DFT results

Task: estimate the r2SCAN+rVV10 result for the reaction O-BCl2* + H2O → O-BCl(OH)* + HCl (co-reactant's ligand exchange; following O-H* + BCl3 → O-BCl2* + HCl; the grafted B is bonded to one O of the surface) on OH-terminated α-cristobalite SiO2(101), 4.9 single SiOH/nm² (1.63 nm² cell).
Answer: lower bound on the transition state's imaginary frequency 222 cm-1